When the gas-phase dissociative ionization e⁻ + AlCl2(dmp) → AlCl(dmp) + Cl⁺ + 2 e⁻ (dmp: 3-dimethylaminopropyl) is calculated with B2GP-PLYP-D3(BJ)//ωB97X-D3(BJ) (remark: not checked against measurements), the thermochemical threshold at 0 K is 18.29 eV.
We ran B2GP-PLYP-D3(BJ)//ωB97X-D3(BJ) on Cl⁻ production by DEA to gas-phase MoO2HCl with MoO2H as the neutral fragment (remark: not checked against measurements) and found that its thermochemical threshold at 0 K is 1.09 eV.